Simulation summary

| Crystal | Case | Functional | Remark | Result |
|---|---|---|---|---|
| polar orthorhombic (Pca21) Hf0.5Zr0.5O2 with N on 1.56% of the anion sites and F on 1.56% of the anion sites | stress-free, one quasi-random Hf16Zr16O62NF cell, uniform polarization reversal through the tetragonal structure | r2SCAN+rVV10 | - | average volume per cation in the transition-state structure 33.57 Å^3; computed VBM–CBM gap (at the transition state) 4.52 eV |
| planar-constrained hexagonal h-AlN with 16.7% of the cations replaced by Zn and 16.7% by Zr | epitaxial constraint: wurtzite-phase (0001), biaxial strain +3%, single quasirandom configuration, Al32Zn8Zr8N48 | r2SCAN+rVV10 | - | volume per cation 21.30 Å^3; axial ratio 1.348; mean of the two in-plane normal stresses (positive in tension) -8.4 GPa |
| planar-constrained hexagonal h-Al0.67Sc0.33N with 2.08% of the cations replaced by Zn and 2.08% by Hf | fully relaxed Al30Sc16HfZnN48 supercell, one special quasi-random structure | r2SCAN+rVV10 | - | volume per cation 22.06 Å^3; axial ratio 1.253 |
| Li/Ti co-substituted wurtzite AlN with cation-site fractions of 2.08% Li and 4.17% Ti | zero stress, single Al45Ti2LiN48 SQS, homogeneous polarization switching via the nonpolar h-BN-like phase | r2SCAN+rVV10 | - | average volume per cation in the transition-state structure 19.77 Å^3; c/a at the transition state 1.308; computed VBM–CBM gap (at the transition state) 2.16 eV |
| wurtzite GaN with Sr on 8.33% of the cation sites and Hf on 8.33% of the cation sites | stress-free, one quasi-random Ga40Sr4Hf4N48 cell, uniform polarization reversal through the layered hexagonal structure | r2SCAN+rVV10 | - | average volume per cation in the transition-state structure 23.94 Å^3; c/a at the transition state 1.386; computed VBM–CBM gap (at the transition state) 1.46 eV |
| gadolinium-doped ZrO2, antipolar orthorhombic phase (Pbca), 12.5% of cation sites doped, 3.12% of oxygen sites vacant as compensation | polar-phase (001) in-plane lattice, ε_∥ = +2%, this phase in its lowest-energy epitaxial orientation, single quasirandom Zr28Gd4O62 supercell | r2SCAN+rVV10 | - | volume per cation 35.30 Å^3; mean of the two in-plane normal stresses (positive in tension) 5.9 GPa |
| Zn/Mo co-substituted wurtzite GaN with cation-site fractions of 25% Zn and 8.33% Mo | zero stress, single Ga32Zn12Mo4N48 SQS, homogeneous polarization switching via the nonpolar h-BN-like phase | r2SCAN+rVV10 | an electronic state is unsure | average volume per cation in the transition-state structure 22.77 Å^3; c/a at the transition state 1.416 |
| zinc blende AlN co-doped with 8.33% In and 8.33% Lu on the cation sites | fully relaxed Al40In4Lu4N48 supercell, one special quasi-random structure | r2SCAN+rVV10 | - | volume per cation 22.40 Å^3 |
| wurtzite GaN with Be on 12.5% of the cation sites and Ge on 12.5% of the cation sites | stress-free, one quasi-random Ga36Be6Ge6N48 cell, uniform polarization reversal through the layered hexagonal structure | r2SCAN+rVV10 | - | average volume per cation in the transition-state structure 21.51 Å^3; c/a at the transition state 1.478; computed VBM–CBM gap (at the transition state) 1.36 eV |
| wurtzite ZnO with 8.33% Ca on the cation sublattice | (0001) film, +3% biaxial strain, Zn44Ca4O48 SQS cell, homogeneous polarization switching via the h-BN-like structure | r2SCAN+rVV10 | - | average volume per cation in the transition-state structure 22.76 Å^3; c/a at the transition state 1.374; computed VBM–CBM gap (at the transition state) 1.72 eV |
| planar-constrained hexagonal h-AlN with 4.17% of the cations replaced by In and 4.17% by Gd | fully relaxed Al44In2Gd2N48 supercell, one special quasi-random structure | r2SCAN+rVV10 | - | volume per cation 20.49 Å^3; axial ratio 1.272 |
| strontium-doped Hf0.5Zr0.5O2, antipolar orthorhombic phase (Pbca), 6.25% of cation sites doped, 3.12% of oxygen sites vacant as compensation | polar-phase (111) in-plane lattice, ε_∥ = +2%, this phase in its lowest-energy epitaxial orientation, single quasirandom Hf15Zr15Sr2O62 supercell | r2SCAN+rVV10 | - | volume per cation 34.62 Å^3; mean of the two in-plane normal stresses (positive in tension) 6.5 GPa |
| tetragonal ZrO2:Sc,W (P42/nmc, 6.25% Sc and 3.12% W relative to all cations) | fully relaxed Zr29Sc2WO64 supercell, one special quasi-random structure | r2SCAN+rVV10 | - | volume per cation 33.49 Å^3 |
| layered hexagonal (held flat) Al0.67Sc0.33N with Ca on 4.17% of the cation sites and Ti on 4.17% of the cation sites | stress-free, one quasi-random Al28Sc16Ti2Ca2N48 cell | r2SCAN+rVV10 | - | volume per cation 22.45 Å^3; axial ratio 1.240 |
| Y-doped polar orthorhombic HfO2 (Pca2₁) with Y on 6.25% of cation sites and charge-compensating vacancies on 1.56% of O sites | (111) epitaxial film, 0% biaxial strain, alloy modeled by one Hf30Y2O63 SQS, polarization reversal of 32 formula units along the lowest path found without constraints | r2SCAN+rVV10 | - | average volume per cation in the transition-state structure 34.06 Å^3; computed VBM–CBM gap (at the transition state) 4.15 eV |
| Ga/Gd co-substituted wurtzite AlN with cation-site fractions of 4.17% Ga and 4.17% Gd | fully relaxed Al44Ga2Gd2N48 supercell, one special quasi-random structure | r2SCAN+rVV10 | - | volume per cation 21.40 Å^3; axial ratio 1.599; average internal cell parameter u, in units of c 0.3821 |
| HfO2:(La,P) in the polar Pca2₁ phase, on 3.12% and 3.12% of cation sites respectively | σ = 0, Hf30LaPO64 SQS (one configuration), homogeneous P reversal through Pbcm, O anions traversing the metal planes | r2SCAN+rVV10 | - | average volume per cation in the transition-state structure 33.05 Å^3; computed VBM–CBM gap (at the transition state) 4.59 eV |
| Ga/La co-substituted wurtzite AlN with cation-site fractions of 4.17% Ga and 4.17% La | σ = 0, Al44Ga2La2N48 SQS (one configuration), lowest path found for P reversal of 48 f.u., no constraint on the path | r2SCAN+rVV10 | - | average volume per cation in the transition-state structure 22.02 Å^3; c/a at the transition state 1.627; computed VBM–CBM gap (at the transition state) 3.43 eV |
| polar orthorhombic (Pca21) ZrO2 with Y on 12.5% of the cation sites and W on 6.25% of the cation sites | stress-free, one quasi-random Zr26Y4W2O64 cell, uniform polarization reversal with the polar and spacer layers swapping roles | r2SCAN+rVV10 | - | average volume per cation in the transition-state structure 34.76 Å^3; computed VBM–CBM gap (at the transition state) 2.91 eV |
| Gd-doped polar orthorhombic HfO2 (Pca2₁) with Gd on 6.25% of cation sites and charge-compensating vacancies on 1.56% of O sites | (111) epitaxial film, 0% biaxial strain, alloy modeled by one Hf30Gd2O63 SQS, polarization reversal of 32 formula units along the lowest path found without constraints | r2SCAN+rVV10 | 4f levels left out | average volume per cation in the transition-state structure 33.54 Å^3; computed VBM–CBM gap (at the transition state) 4.76 eV |
| HfO2:(La,Ta) in the polar Pca2₁ phase, on 6.25% and 6.25% of cation sites respectively | (001) film, +2% biaxial strain, Hf28La2Ta2O64 SQS cell, homogeneous polarization switching via the tetragonal phase | r2SCAN+rVV10 | the tetragonal structure is no minimum here, so the path may pass by others | average volume per cation in the transition-state structure 34.90 Å^3; computed VBM–CBM gap (at the transition state) 4.42 eV |
| HfO2:(Sr,Nb) in the polar Pca2₁ phase, on 3.12% and 6.25% of cation sites respectively | σ = 0, Hf29Nb2SrO64 SQS (one configuration), lowest path found for P reversal of 32 f.u., no constraint on the path | r2SCAN+rVV10 | - | average volume per cation in the transition-state structure 33.08 Å^3; computed VBM–CBM gap (at the transition state) 3.49 eV |
| orthorhombic (oIII, Pca2_1) ZrO2 with 1.56% of its oxygen sites left vacant without charge compensation | (111) film, +2% biaxial strain, Zr32O63 supercell, uniform switching with O crossing the cation planes via Pbcm | r2SCAN+rVV10 | - | average volume per cation in the transition-state structure 33.93 Å^3; computed VBM–CBM gap (at the transition state) 1.96 eV |
| indium-doped ZrO2, antipolar orthorhombic phase (Pbca), 6.25% of cation sites doped, 1.56% of oxygen sites vacant as compensation | polar-phase (111) in-plane lattice, ε_∥ = 0%, this phase in its lowest-energy epitaxial orientation, single quasirandom Zr30In2O63 supercell | r2SCAN+rVV10 | - | volume per cation 33.91 Å^3; mean of the two in-plane normal stresses (positive in tension) 0.9 GPa |